r2SCAN+rVV10 predicts that the CoSi2(001)/Pca2_1-Hf0.5Zr0.5O2(001)/CoSi2(001) junction in short circuit with Si termination of both electrodes (8 cation planes thick, ordered alloy, fluorite-type CoSi2 strained to fit the film, abrupt single-domain model, polarization counted from cubic fluorite, with 1/2 O removed and 1/2 N added for each outermost cation at its top interface, polarized away from the top interface, at the interface that the polarization points toward) (remark: not checked against measurements; the electrode is strained by up to 5.1%) has an areal density of contacts from the film's Hf to the electrode's Si of 15.1 per nm², a shortest length of contacts from the film's Hf to the electrode's Si of 2.82 Å and a mean length of contacts from the film's Hf to the electrode's Si of 2.96 Å.